Calculated properties

reaction H2* → 2 H* on Al-precovered (17.2 nm⁻²), Al-terminated Al3Ta(110), cell cross-section 1.4 nm^2 / optB88-vdW//rev-vdW-DF2 (remark: not checked against measurements; a stray imaginary mode, so a lower structure may lie near) / reaction energy (each species adsorbed separately): 0.08 eV
surface reaction H2O* → OH* + H* on the (211) face of iridium at an initial methylcyclopentadienyl (MeCp) coverage of 1.6 nm⁻², cell cross-section 1.82 nm^2 / r2SCAN+rVV10//rev-vdW-DF2 (remark: not checked against measurements) / reaction energy (each species adsorbed separately): -0.87 eV
surface Al(CH3)3 splitting into Al(CH3)2 and CH3, all adsorbed, on Al/Ir-terminated IrAl(110) precovered with 2.9 PF3 per nm², cell cross-section 1.02 nm^2 / optB88-vdW//rev-vdW-DF2 (remark: this method puts whole depositions too far uphill; a bond is so stretched that an adsorbate may be little more than its pieces; an adsorbed state may be short-lived) / reaction energy (each species adsorbed separately): -0.56 eV
SiH2I2(a) → SiHI2(a) + H(a) on Si-terminated NbSi2(10-12) predosed to a coverage of 6.5 Br atoms/nm², cell cross-section 1.53 nm^2 / optB88-vdW//rev-vdW-DF2 (remark: not checked against measurements; the surface itself rearranges; the layer rearranges into a higher form than its reference, and a lower one may exist) / reaction energy (each species adsorbed separately): 0.32 eV
otherwise H-covered Ge(001) with a (2×1) reconstruction, reaction SnCl4(g) → SnCl3* + Cl* (dissociative adsorption; SnCl3 goes to the Sn atom and Cl to the Ge atom) at neighbouring atoms of two dimers in one row (bare Ge and bare Sn), periodic surface cell, 2.56 nm² / HSE06-D3(BJ)//r2SCAN+rVV10 with a ωB97M-V cluster correction (remark: not checked against measurements) / reaction energy (from the separated reactants to the product): -2.79 eV
BH3* → BH2* + H* on Ru(0001) with 3.1 Me-amd per nm², 1.59 nm² cell, Me-amd: N,N'-dimethylacetamidinate / rev-vdW-DF2 (remark: not checked against measurements) / reaction energy (each species adsorbed separately): 0.03 eV
α-quartz SiO2(0001) with 9.7 geminal OH groups per nm², etch step (*O)2SiF(OH) + HF(g) + NH3(g) → (*O)SiF2(OH) + *OH + NH3(g) (HF breaking the Si-O back bond, with NH3 as the proton's relay), 1.44 nm^2 surface supercell / ωB97M-V//r2SCAN+rVV10 (remark: not checked against measurements) / reaction energy (from the separated reactants to the separated products): -0.33 eV / reaction energy (from the separated reactants to the adsorbed products, before desorption): -0.38 eV / desorption energy of the gaseous product: 0.05 eV
reaction Hf(NH2)CpCl2* → HfCp(NH)Cl2* + H* on Hf/N-terminated HfN(100) / RPBE//rev-vdW-DF2 (remark: this method puts whole depositions too far uphill) / reaction energy (each species adsorbed separately): -0.23 eV
organosilicate glass (SiCOH) with CH2 as a quarter of its bridges (modelled as Si32C16O48H32), reaction Si-C + H2S → Si-SH + H-C of one molecule with one Si-C bond, at one 1.87 Å bond picked for a low transition state, with the attacked Si bonded to 2 O and 2 C, and the leaving C to 2 H and 2 Si at angles of 109°, 110° and 111° to the bond / rev-vdW-DF2 on r2SCAN+rVV10 geometries (remark: the same calculation in r2SCAN+rVV10 missed its lab check on reaction energies; the glass is a bond-switching model) / reaction energy (from the free gas and the empty glass, negative if favourable): 0.38 eV
La2Si2O7 with an amorphous structure, reaction Si-O + NH3 → Si-NH2 + H-O of one molecule with one Si-O bond, attack at Si with 4 O nearest neighbors, breaking a typical 1.71 Å bond to O, which has 2 Si and 1 La neighbors and bond angles of 88° and 127° with that bond / r2SCAN on r2SCAN+rVV10 geometries (remark: the same calculation in r2SCAN+rVV10 missed its lab check on reaction energies; a learned potential made the glass; other bonds change too; the search is unsure in glasses with a metal; includes a lasting rearrangement of the glass) / reaction energy (from the free gas and the empty glass, negative if favourable): 1.45 eV
the reaction SiBrCH3* → SiCH3* + Br* on Si-terminated ZrSi2(021) (axes c < a < b) / RPBE//rev-vdW-DF2 (remark: not checked against measurements) / reaction energy (each species adsorbed separately): -0.75 eV
PF2* → PF* + F* on the Si-terminated Mo5Si3(110) surface / r2SCAN+rVV10//rev-vdW-DF2 (remark: not checked against measurements) / reaction energy (each species adsorbed separately): 0.08 eV